zinc blende aluminum arsenide [F$\bar{4}$3m], Zr substituting for Al (Zr$_{Al}$), charge +1, no free-carrier scattering, 1e20 defects/cm³ by HSE06 (partly with r2SCAN force constants) + T-matrix and Boltzmann transport (remark: the same calculation in r2SCAN missed its lab check on dopants that give free carriers) -> mean phonon-defect scattering rate from the mass change alone (0.5 THz) 0.012 ns⁻¹, mean phonon-defect scattering rate from the mass change alone (1 THz) 0.25 ns⁻¹, mean phonon-defect scattering rate from the mass change alone (1.5 THz) 2.0 ns⁻¹, mean phonon-defect scattering rate from the mass change alone (2 THz) 16 ns⁻¹, mean phonon-defect scattering rate from the mass change alone (3 THz) 36 ns⁻¹, mean phonon-defect scattering rate from the mass change alone (4 THz) 22 ns⁻¹
zincite (zinc oxide), Si substituting for Zn (Si$_{Zn}$), charge +2, no free-carrier scattering, 1e20 defects/cm³ by HSE06 (partly with r2SCAN force constants) + T-matrix and Boltzmann transport (remark: the same calculation in r2SCAN missed its lab check on dopants that give free carriers) -> mean phonon-defect scattering rate from the mass change alone (1.5 THz) 0.24 ns⁻¹, mean phonon-defect scattering rate from the mass change alone (2 THz) 0.73 ns⁻¹, mean phonon-defect scattering rate from the mass change alone (3 THz) 5.7 ns⁻¹, mean phonon-defect scattering rate from the mass change alone (4 THz) 19 ns⁻¹